crystal  space group  functional  remark  energy of mixing from Li2ClBr and Li2IBr in the I-42d structure [meV/atom]
Li4IClBr2  I-4  hybrid DFT (HSE06)  doubtful: it includes the strain energy of another functional's geometry  7.653